Simulation summary

We ran LDA on B2NP (R3m) ((0001) biaxial strain, ε = -1.6%) and found that its energy relative to the unstrained cell is 7.745 meV/atom and its mean in-plane stress, positive in tension is -9.015 GPa. When Ti3SiO8 (P2/m) ((001) biaxial strain, ε = -1.2%) is calculated with rigid-ion Morse (force field), the energy relative to the unstrained cell is 4.040 meV/atom and the mean in-plane stress, positive in tension is -5.492 GPa. We ran PBEsol on TiWO5 (Pmn2_1) (+1% equibiaxial strain in (010), other strain components zero) and found that its energy relative to the unstrained cell is 3.142 meV/atom and its mean in-plane stress, positive in tension is 4.200 GPa. When tetragonal PbTiO3 (P4mm) (-3% biaxial strain in the (001) plane) is calculated with PET-OMat-S (machine-learned potential) (remark: doubtful: it relaxed to a cell whose proportions differ from the given one's by over 8%), the energy relative to the unstrained cell is 14.11 meV/atom and the mean in-plane stress, positive in tension is -5.519 GPa. When HfNbP2 (P-6m2) (-0.75% uniaxial strain along [1-100]) is calculated with MACE-MPA-0 (machine-learned potential), the energy relative to the unstrained cell is 0.298 meV/atom and the uniaxial stress, positive in tension is -0.783 GPa. We ran rev-vdW-DF2 on In7GaTe4Se4 (Pm) (-1% uniaxial strain along [100]) and found that its energy relative to the unstrained cell is 0.479 meV/atom and its uniaxial stress, positive in tension is -0.460 GPa. We ran MACE-MPA-0 (machine-learned potential) on WMo (Ama2) ((010) biaxial strain, ε = -0.8%) and found that its energy relative to the unstrained cell is 1.787 meV/atom and its mean in-plane stress, positive in tension is -2.293 GPa. When MgCd4Se2Te3 (I-4m2) (+1.5% uniaxial strain parallel to [110]) is calculated with PET-OMAD-S (machine-learned potential), the energy relative to the unstrained cell is 0.577 meV/atom and the uniaxial stress, positive in tension is 0.395 GPa. We ran PBE on MgSiN2 (magnesium silicon nitride) (R3m) ((0001) biaxial strain, ε = -3%) and found that its energy relative to the unstrained cell is 25.54 meV/atom and its mean in-plane stress, positive in tension is -12.88 GPa. We ran GFN1-xTB (tight binding) on rock-salt AgCl (Fm-3m) (+1.5% uniaxial strain along [110]) and found that its energy relative to the unstrained cell is 0.150 meV/atom and its uniaxial stress, positive in tension is 0.157 GPa. When Hf3Ti5N8 (Pmmm) (+1.6% uniaxial strain parallel to [100]) is calculated with PET-OMAD-S (machine-learned potential), the energy relative to the unstrained cell is 4.132 meV/atom and the uniaxial stress, positive in tension is 7.910 GPa. We ran r2SCAN+D3(BJ) on Zn2PCl (P3m1) ((0001) biaxial strain, ε = +3%) and found that its energy relative to the unstrained cell is 16.71 meV/atom and its mean in-plane stress, positive in tension is 3.995 GPa. We ran PBEsol on TaAs (tantalum arsenide) (I4_1md) ((110) biaxial strain, ε = +1.5%) and found that its energy relative to the unstrained cell is 9.808 meV/atom and its mean in-plane stress, positive in tension is 6.055 GPa. When InGaAl8As10 (Cm) ((100) biaxial strain, ε = -2%) is calculated with PET-OMat-S (machine-learned potential), the energy relative to the unstrained cell is 8.239 meV/atom and the mean in-plane stress, positive in tension is -2.779 GPa. When Sr2TiSnO6 (I4/m) ((001) biaxial strain, ε = +1.2%) is calculated with optB88-vdW, the energy relative to the unstrained cell is 2.951 meV/atom and the mean in-plane stress, positive in tension is 3.167 GPa. We ran CHGNet 0.3.0 (machine-learned potential) on a 2D sheet of BiScSeTe2 (uniaxially strained by +2.4% along a shortest lattice vector) and found that its energy relative to the unstrained cell is 0.963 meV/atom and its uniaxial stress, positive in tension is 0.420 N/m. We ran SevenNet-0 (machine-learned potential) on CdHgZnS3 (P3m1) ((0001) biaxial strain, ε = -3.6%) and found that its energy relative to the unstrained cell is 19.09 meV/atom and its mean in-plane stress, positive in tension is -3.575 GPa. When Ba3BPO3 (P63/mmc) (+2% biaxial strain in the (0001) plane, other dimensions held) is calculated with PBEsol, the energy relative to the unstrained cell is 7.337 meV/atom and the mean in-plane stress, positive in tension is 2.804 GPa. When GeSi2O6 (C222) (-2.25% strain along the [001] axis, no transverse cell relaxation) is calculated with LDA, the energy relative to the unstrained cell is 4.481 meV/atom and the uniaxial stress, positive in tension is -3.791 GPa. We ran rigid-ion Morse (force field) on GeSiO4 (Cmmm) (+2% uniaxial strain parallel to [001]) and found that its energy relative to the unstrained cell is 4.347 meV/atom and its uniaxial stress, positive in tension is 7.693 GPa. When Sn2Ge3Te5 (C2/m) ((001) biaxial strain, ε = +1%) is calculated with rev-vdW-DF2, the energy relative to the unstrained cell is 1.749 meV/atom and the mean in-plane stress, positive in tension is 0.915 GPa. When CaMgHfGe2 (Cmmm) (+2% equibiaxial strain in (001), other strain components zero) is calculated with MACE-MPA-0 (machine-learned potential), the energy relative to the unstrained cell is 8.310 meV/atom and the mean in-plane stress, positive in tension is 3.017 GPa. We ran PBE+rVV10L on 2H-SnS2 (P-3m1) (-3% uniaxial strain along [11-20], other dimensions held) and found that its energy relative to the unstrained cell is 8.684 meV/atom and its uniaxial stress, positive in tension is -4.046 GPa. We ran EAM (force field) on NiAu (R-3m) (-3% biaxial strain in the (0001) plane, other dimensions held) and found that its energy relative to the unstrained cell is 28.04 meV/atom and its mean in-plane stress, positive in tension is -11.39 GPa.